Computed values

When a film of cubic ScSe(100) on cubic LaN(100) is calculated with r²SCAN+rVV10 with HSE06 band edges (remark: this method failed a lab check: a barrier's change between two metals on one substrate), the n-type Schottky barrier height is -0.600 eV and the p-type Schottky barrier height is 1.24 eV. When Fm-3m Pt(110) on P42/mnm MgTa2O6(101) is calculated with r²SCAN+rVV10 with HSE06 band edges (remark: this method failed a lab check: a barrier's change between two metals on one substrate), the n-type Schottky barrier height is 1.93 eV and the p-type Schottky barrier height is 2.52 eV. When CoTi on amorphous ZrO2 is calculated with r²SCAN with HSE06 band edges (remark: a learned potential made the glass; doubtful), the p-type Schottky barrier height is 4.04 eV. When NaCl-type KI(100) on top of cubic C(100) is calculated with r²SCAN+rVV10 with HSE06 band edges, the VBO (KI relative to C) is 0.100 eV and the CBO (KI relative to C) is -0.494 eV. When F-43m AlP(100) on Fm-3m NaH(100) is calculated with r²SCAN+rVV10 with HSE06 band edges, the VBO (AlP relative to NaH) is 1.76 eV and the CBO (AlP relative to NaH) is -0.870 eV. We ran r²SCAN+rVV10 with HSE06 band edges on monolayer WS2 on AuIn2(111) (remark: this method failed a lab check: a barrier's change between two contacts, against spectra) and found that its n-type Schottky barrier height is 0.548 eV and its p-type Schottky barrier height is 1.52 eV. We ran r²SCAN+rVV10 on rhombohedral CdCl2(0001) on rhombohedral InSe(0001) and found that its W_sep is 0.227 J/m^2, its minimum interfacial distance is 3.82 Å and its interface dipole Δ is 0.0105 eV. We ran r²SCAN+rVV10 on cubic Ca3SnO(100) on B1 LuN(100) and found that its W_sep is 1.17 J/m^2, its minimum interfacial distance is 2.19 Å and its interface dipole Δ is -0.647 eV.